Calculated properties

| Compound | Space group | Method | Remark | Result |
|---|---|---|---|---|
| monoclinic Na₂Pd(NO₃)₄ | P2₁/c | DFT-r2SCAN | - | pressure coefficient of the band gap dE_g/dP 28.2 meV/GPa; calculated band gap volume deformation potential -0.67 eV; calculated dE_g^dir/d ln V -0.68 eV; B 23.5 GPa |
| Y2Cu3Zn4 | Fmmm | DFT-r2SCAN | - | calculated E_gap 0.00 eV |
| monoclinic Na₂CdGeSe₄ | C2 | DFT-HSE06 | - | calculated E_gap 2.43 eV |
| cubic SrCaInAl | F4̄3m | DFT-r2SCAN | - | R at λ = 450 nm 62 %; R at λ = 550 nm 55 %; R at λ = 633 nm 63 %; R at λ = 650 nm 63 % |
| orthorhombic CrFeAlB₂ | Amm2 | DFT-r2SCAN | metallic, and in good metals electrons carry most of the heat | B/G 1.34; speed of sound (longitudinal) 8.80 km s⁻¹; transverse speed of sound 5.38 km s⁻¹; Debye velocity 5.94 km s⁻¹; Debye characteristic temperature 844 K; minimal lattice thermal conductivity (k_min) 2.5 W/m·K |
| tetragonal BaCo₂P₄ | I4/mmm | DFT-r2SCAN | - | E_f -0.68 eV/atom |
| cubic ScNi₃C | Pm3̄m | DFT-r2SCAN | - | plasma frequency 3.55 eV; √⟨v_F²⟩ 2.92 ×10⁵ m/s; λ × ρ_0 12.2 ×10⁻¹⁶ Ω m² |
| Hf2Zn2Sn | Cmmm | DFT-r2SCAN | - | ρλ figure of merit along the worst transport axis 19.3 ×10⁻¹⁶ Ω m² |
| monoclinic K₂(H₆TeO₆)(SeO₄) | C2/c | DFT-HSE06 | - | calculated smallest direct band-gap energy E_g,dir 5.78 eV; calculated fundamental gap including spin–orbit effects 5.71 eV; calculated minimum direct band gap with spin-orbit coupling 5.78 eV |
| monoclinic La₃Rh₂Ge₄ | C2/m | DFT-r2SCAN | - | R at λ = 450 nm 46 %; R at λ = 550 nm 45 %; R at λ = 633 nm 44 %; R at λ = 650 nm 45 % |
| tetragonal RbAg₂PS₄ | I4̄2m | DFT-r2SCAN | - | m_n* parallel to the (001) plane 0.25 m_e; electron effective mass along c 0.33 m_e |
| Sc4Ir3Zn | I4/mmm | DFT-r2SCAN | metallic, and in good metals electrons carry most of the heat | B/G 2.35; speed of sound (longitudinal) 4.84 km s⁻¹; transverse speed of sound 2.52 km s⁻¹; Debye velocity 2.82 km s⁻¹; Debye characteristic temperature 327 K; minimal lattice thermal conductivity (k_min) 0.83 W/m·K |